formula	symmetry	system	theory	result
PdNiSi4	R-3m	-	GGA-PBEsol	volume 14.5 Å³ per atom
AuNi2	I4/mmm	spins alternating (100) planes	LAK	magnetic moment per atom 0.00 μ_B/atom
TlVC2	R3m, no. 160	-	PET-MAD-S 1.6 (machine-learned potential)	second-order elastic constant C44 21.05 GPa; Poisson's ratio (Hill) 0.369; longitudinal wave velocity of the polycrystalline aggregate 4.601 km s⁻¹; v_t (polycrystal) 2.095 km s⁻¹; Debye temperature Θ_D from the average sound velocity 287.8 K
Mo2Se3Te	Imm2, no. 44	-3% biaxial strain in the (010) plane	rev-vdW-DF2	directionally averaged hole effective mass (harmonic mean) 0.659 m₀; strain energy E_s 25.38 meV per atom; average in-plane stress (tensile positive) -6.416 GPa
La3AgGeS7	P63	-2% biaxial strain in the (0001) plane	r2SCAN meta-GGA	directionally averaged hole effective mass (harmonic mean) 0.978 m₀; strain energy E_s 6.158 meV per atom; average in-plane stress (tensile positive) -2.009 GPa
CuAlPBr	-	2D form, +1% biaxial strain in its plane	GGA-PBE	density of states within about 0.2 eV of the Fermi energy 0.515 states/eV per atom; strain energy E_s 1.165 meV per atom; mean in-plane stress (σ_xx + σ_yy)/2 (negative in compression) 0.627 N/m
Cu3S2Se	P-6m2, no. 187	-4.5% biaxial strain in the (0001) plane	DFT-LDA	density of states within about 0.4 eV of the Fermi energy 0.250 states/eV per atom; strain energy E_s 57.60 meV per atom; average in-plane stress (tensile positive) -13.02 GPa
Sn4ZrGe5	R3m	-	MACE-MPA-0 (machine-learned potential)	second-order elastic constant C44 3.38 GPa; Poisson's ratio (Hill) 0.416